Simulation summary

excess carbon atom in a-Ru50Ta50, in one cell, at the highest saddle of the easiest endless path, with nearby atoms Ru 2.01, Ta 2.09, Ta 2.10, Ta 2.12, Ru 2.31 Å away | DFT (r2SCAN) (remark: a learned potential made the glass) | partial charge on carbon from Bader analysis: -1.34 e | rough estimate of the partial volume of carbon: 7.8 Å^3 | maximum host-atom displacement (Ta atom): 0.35 angstrom
OH-terminated amorphous Al2O3 (7.2 OH nm⁻²), reaction O-H* + MoOF4 → O-MoOF3* + HF at a full inhibitor layer of bis(dimethylamino)dimethylsilane (bound by SiMe2(NMe2)2 + H* → SiC4H12N* + C2H7N; 1.8 per nm²), 1.11 nm² cell, gas at 10 Pa | transition-state theory on r2SCAN+rVV10 (remark: not checked against measurements; a higher saddle may lie on the way; one patch of a glass that a learned potential made; the slab has a lower form; with estimated vibrations) | log10(r_net / s⁻¹) per site at 250 °C, competing reactions neglected: 4.2 | log10(r_net / s⁻¹) per site at 400 °C, competing reactions neglected: 4.2 | log10(r_net / s⁻¹) per site at 550 °C, competing reactions neglected: 4.1
4H-SiC (space group #186), Bi_C defect, 4H polytype, hexagonal (h) C site, charge +1, no free-carrier scattering, 1e20 defects/cm³ | HSE06 (partly with r2SCAN force constants) + T-matrix and Boltzmann transport (remark: the same calculation in r2SCAN missed its lab check on dopants that give free carriers; from a small supercell, whose images affect the defect strongly) | ⟨τph-def⁻¹⟩ at 2 THz (mass difference only): 6.1 ns⁻¹ | ⟨τph-def⁻¹⟩ at 3 THz (mass difference only): 92 ns⁻¹ | ⟨τph-def⁻¹⟩ at 4 THz (mass difference only): 920 ns⁻¹ | ⟨τph-def⁻¹⟩ at 6 THz (mass difference only): 120 ns⁻¹ | ⟨τph-def⁻¹⟩ at 8 THz (mass difference only): 61 ns⁻¹ | ⟨τph-def⁻¹⟩ at 12 THz (mass difference only): 80 ns⁻¹
reactant complex of the gas-phase oxidative addition Ru(CH3)Cp(CO) + SiH2Cl2 → Ru(SiH2Cl)(CH3)CpCl(CO), singlet | PW6B95-D3(BJ)//ωB97X-D3(BJ) (remark: not checked against measurements) | enthalpy at 298 K with respect to the infinitely separated reactants: -171.0 kJ mol⁻¹
polar Pca2₁ ZrO2 containing Ca on 3.12% of cation sites together with compensating O-site vacancies on 1.56% of O sites, (001) film at -1% biaxial strain, one quasi-random Zr31CaO63 cell | r2SCAN+rVV10 | mean Bader charge on Ca atoms: 1.58 e | mean Bader charge on Zr atoms: 2.69 e | mean Bader charge on O atoms: -1.35 e
reaction Co(CO)4(g) + SiH3CH3(g) → CoSi(s) + 4 CO(g) + 3/2 H2(g) + CH3(g) | ωB97M(2) with measured sublimation enthalpies and rev-vdW-DF2's formation energy of the solid (remark: the same calculation in ωB97M-V missed its lab check) | reaction enthalpy ΔH at T = 298 K: 3.72 eV
the aqueous equilibrium [Ce(HO2)2(H2O)5]⁺ ⇌ [Ce(HO2)2(OH)(H2O)4] + H⁺, ligand, in any protonation state: peroxide | ωB97M-V/C-PCM//B3LYP-D4 with no outer waters and a literature proton hydration energy (remark: the same calculation in ωB97M-V/SMD missed its lab check) | −log Ka at 25 °C: 12.5
the gas-phase dissociative electron attachment e⁻ + ZnCl(OPh) → Zn(OPh)⁻ + Cl | B2GP-PLYP-D3(BJ)//ωB97X-D3(BJ) (remark: not checked against measurements) | Eth (thermochemical, 0 K): 2.13 eV
the gas-phase dissociative ionization e⁻ + GeCl3(dmae) → GeCl2(dmae)⁺ + Cl + 2 e⁻, dmae: 2-dimethylaminoethoxo | ωB97M-V//ωB97X-D3(BJ) (remark: not checked against measurements) | Eth (thermochemical, 0 K): 9.42 eV
wurtzite ZnO, Ga_Zn–V_Zn, charge +1, spin 1, about Cs symmetry, nucleus: Zn with 4 O at 1.93 to 2.01 Å, 2.01 Å from the atom with the most spin, mean of 2 alike | hybrid DFT (HSE06) | ⁶⁷Zn quadrupolar coupling constant CQ: 17.6 MHz | EFG asymmetry parameter η: 0.08 | integrated spin magnetization in the atom's Voronoi volume: 0.007 electrons | net s-electron spin within the atom's projector augmented-wave sphere: -0.004 electrons | p-projected spin magnetization within the atom's PAW sphere: -0.006 electrons | d-orbital spin population in the atom's PAW sphere: 0.018 electrons
overlayer of HfO2 on (001)-oriented InP terminated by indium atoms, Hf atom (bonded to 7 O at 2.05 to 2.23 Å; 1.8 Å into the amorphous HfO2 from the interface) in a stack | PBEsol ΔSCF on HSE06 geometries (remark: atoms' shifts narrowly missed their lab check; one small model of the interface; the frozen core made Hf's shifts 21% too large in test molecules) | EB − ⟨EB⟩ for Hf 4f (average taken inside the amorphous HfO2): -0.26 eV | initial-state Hf 4f core-level shift with respect to the average line position inside the a-HfO2: -0.17 eV | final-state contribution to the Hf 4f core-level shift relative to the mean line inside the amorphous HfO2: -0.09 eV
tetragonal (P42/nmc) Hf0.5Zr0.5O2 with Gd on 12.5% of the cation sites and compensating vacancies on 3.12% of the O sites, clamped to the polar phase's (001) plane at -2% biaxial strain, in its own lowest orientation, one quasi-random Hf14Zr14Gd4O62 cell | r2SCAN+rVV10 (remark: not checked against measurements; the tetragonal cell is distorted, and is tetragonal only on average; nearer to cubic than to tetragonal) | shortest lattice parameter of the pseudocubic cell: 4.985 angstrom | second-longest pseudocubic lattice parameter: 5.162 angstrom | longest pseudocubic axis: 5.195 angstrom
reaction CHCHCHC* + O* → CCHCHC* + OH* on the Rh(111) surface | rev-vdW-DF2 (remark: not checked against measurements) | reaction energy for separately adsorbed reactants and products: 0.04 eV
gaseous ZrF3Cl, name: chlorotrifluorozirconium | ωB97M-V//ωB97X-D3(BJ) | zirconium 4d content of the orbital containing the added electron in the relaxed negative ion: 62 % | zirconium 5s content of the orbital containing the added electron in the relaxed negative ion: 26 % | fluorine 2p content of the orbital containing the added electron in the relaxed negative ion: 5 % | fraction of the relaxed anion's excess-electron orbital outside the occupied free-atom shells: 4 % | r_rms (added-electron orbital, anion at its optimized geometry): 1.7 angstrom
amorphous InGaZnO4, O atom (bonded to 2 In, 1 Ga and 1 Zn; 3.80 Å from the defect) at interstitial H (charge -1; as H on metal; nearest metals Zn at 1.7 Å, Zn at 1.8 Å, In at 2.2 Å, Zn at 2.5 Å and In at 3.2 Å) | DFT (r2SCAN) (remark: such values missed their lab check; a learned potential made the glass; usually not the lowest form at this charge) | ¹⁷O quadrupolar coupling constant C_Q: -1.49 MHz | EFG asymmetry parameter η: 0.61
AlCl3 adsorbed on bare β-Ga2O3(010), coverage 0.73 per nm², intact | r2SCAN+rVV10 (remark: the surface is metastable, as it has a lower form; at best metastable, as a reacted form is lower in r2SCAN+rVV10) | deformation energy of the substrate: 1.76 eV | E_def(adsorbate): 2.63 eV | ΔE_int of the deformed adsorbate and slab: -8.03 eV | nonlocal correlation contribution to the adsorption energy (dispersion): -0.46 eV | adsorption-induced change in zero-point energy: 0.05 eV | top harmonic vibrational wavenumber of the adsorbate: 700 cm-1
gaseous CCl3Br, name: bromotrichloromethane | r2SCAN-D4//ωB97X-D3(BJ) (remark: not checked against measurements) | adiabatic ionization potential (cation consists of loosely bound fragments): 9.93 eV | adiabatic electron affinity (AEA): 1.71 eV | E(neutral) − E(anion) at the anion's equilibrium geometry: 2.83 eV
an isolated pair of neutral S and Rb atoms, lowest electronic state found, classical scattering by the repulsive part of the potential, by centre-of-mass energy | scalar-relativistic CCSD(T) (remark: not checked against measurements) | transport cross section at 100 eV: 4.09 Å² | transport cross section at 300 eV: 2.39 Å² | transport cross section at 1000 eV: 1.13 Å² | transport cross section at 3000 eV: 0.535 Å²
decomposition of Mo(CO)6(g) into Mo(s) and 6 CO(g) | ωB97M-V with measured sublimation enthalpies (remark: this method missed its lab check) | reaction enthalpy ΔH at T = 298 K: 2.15 eV
zinc blende ZnSe (space group #216), N_Se defect | DFT (r2SCAN) | net atomic charge of N from Bader analysis, defect charge state -1: -1.47 e
Br⁺ + Bi + 2e⁻ channel in the electron ionization of gas-phase BiBr | B2GP-PLYP-D3(BJ)//ωB97X-D3(BJ) (remark: not checked against measurements) | Eth (thermochemical, 0 K): 14.32 eV
ZrSi (space group #63), 0.2 at.% excess Zr | RPBE + transition-state theory with r2SCAN vibrations (remark: the same calculation in r2SCAN missed its lab check on diffusion in compounds; a lower path may exist) | local Arrhenius slope −kB ∂ln D/∂(1/T) at 300 °C for net-transport, non-tracer D of Zr along c: 2.39 eV | log₁₀ of the c-axis Zr diffusivity for net mass transport (not the tracer diffusivity) in cm²/s at 100 °C: -36.2 | log₁₀ of the c-axis Zr diffusivity for net mass transport (not the tracer diffusivity) in cm²/s at 300 °C: -24.9 | log₁₀ of the c-axis Zr diffusivity for net mass transport (not the tracer diffusivity) in cm²/s at 400 °C: -21.8
Si(100)-(2×1), with one Cl on each dimer atom, reaction Cl* + GeH4 → H* + GeH3Cl, 1.18 nm² cell, gas at 10 Pa | transition-state theory on ωB97M-V//r2SCAN+rVV10 (remark: r2SCAN+rVV10 missed its lab check on sticking probabilities) | log10(r_net / s⁻¹) per site at 150 °C, competing reactions neglected: -17.2 | log10(r_net / s⁻¹) per site at 250 °C, competing reactions neglected: -13.5 | log10(r_net / s⁻¹) per site at 350 °C, competing reactions neglected: -11.0 | log10(r_net / s⁻¹) per site at 450 °C, competing reactions neglected: -9.2
CH2CCHC/Ni(111) adsorption system | RPBE//rev-vdW-DF2 (remark: the same calculation in rev-vdW-DF2 missed its lab check) | formation energy w.r.t. CH4(g) + H2(g): 6.11 eV
second transition state in the aqueous oxidation of the Si-H bond of Si(OSiH3)(SiH3)(OH)-H (a cluster model of silicon with oxygen) by HO2⁻, 3 further explicit waters, etchant at 1 mol/L, multistep oxidation; at this point: H-O forms, Si-H breaks and O-O breaks | B3LYP-D4/C-PCM | Si–H distance to the leaving group: 1.615 angstrom | modulus of the imaginary frequency ωi: 657 cm-1
rutile GeO2 (space group #136), P_Ge defect, with chemical potentials relative to the elements of 0 eV for P and 0 eV for Ge | r2SCAN with HSE06 band edges (remark: not checked against measurements) | formation energy at the VBM for charge state +1: -2.21 eV | energy of defect formation with the Fermi level at the gap centre: -0.33 eV
the reaction HCl* → Cl* + H* on Si-terminated PtSi(011) (axes b < a < c) | harmonic transition-state theory on rev-vdW-DF2 (remark: this method missed its lab check on barriers) | log10 of the forward rate constant in s⁻¹ at 200 °C: 10.7 | log10 of the forward rate constant in s⁻¹ at 300 °C: 10.9 | log10 of the forward rate constant in s⁻¹ at 400 °C: 11.0 | log10 of the backward rate constant in site⁻¹ s⁻¹ at 300 °C and unit coverages: -4.6 | log10 of the reactive sticking probability at 300 °C: -1.2
Nb-substituted InGaZnO4 (R3m, 25% of the Ga sublattice, 3.1×10²¹ cm⁻³), crystal with Ga and Zn in separate layers, periodic array of neutral dopants, at the undoped r2SCAN lattice, a competing form, site symmetry m | DFT (r2SCAN) (remark: not checked against measurements) | energy relative to the preferred form with site symmetry m: 0.04 eV | average bond length around Nb: 1.990 angstrom | length of the shortest bond to niobium: 1.917 angstrom | max. Nb NN distance: 2.078 angstrom | Nb offset from the regular lattice position: 0.12 angstrom | net magnetic moment per dopant: 1.13 μ_B
monoclinic (P21/c) ZrO2 with Y on 3.12% of the cation sites and Nb on 3.12% of the cation sites, stress-free, one quasi-random Zr30YNbO64 cell | hybrid DFT (HSE06) (remark: not checked against measurements) | ⟨ε∞⟩: 4.53
polar o-HfO2 with 6.25% of the cations replaced by Te, stress-free, one quasi-random Hf30Te2O64 cell, uniform polarization reversal with the polar and spacer layers swapping roles | DFT (PBEsol) (remark: not checked against measurements) | polarization reversal barrier: 84.0 meV per formula unit | energy of the polarization-reversed state with respect to the starting state, for a fixed dopant arrangement: 0.0 meV per formula unit | ½ΔP on switching, c-axis component: 50.1 μC/cm²
a-InGaZnO (In:Ga:Zn = 1:4:1), O atom (bonded to 3 Ga; 3.98 Å from the defect) at an O vacancy (charge 0; the missing O was bonded to 1 In and 1 Ga; nearest metals Ga at 1.6 Å, In at 1.7 Å, Ga at 2.8 Å, Zn at 3.0 Å and Ga at 3.7 Å) | DFT (r2SCAN) (remark: not checked against measurements; a learned potential made the glass; with the core hole its sign may differ) | initial-state O 1s core-level shift (CLS) from the mean O binding energy in the defect-free film: -0.03 eV | O 1s binding energy shift in the initial-state approximation, relative to the same atom without the defect: 0.03 eV
an isolated pair of neutral Ni and Sr atoms, lowest electronic state found, relative to the separate atoms | scalar-relativistic PBE0 (remark: not checked against measurements) | interaction energy at a separation of 0.25 Å: 10795.6 eV | interaction energy at a separation of 0.3 Å: 7061.4 eV | interaction energy at a separation of 0.35 Å: 4683.8 eV | interaction energy at a separation of 0.4 Å: 3255.2 eV | interaction energy at a separation of 0.45 Å: 2337.1 eV | interaction energy at a separation of 0.5 Å: 1701.9 eV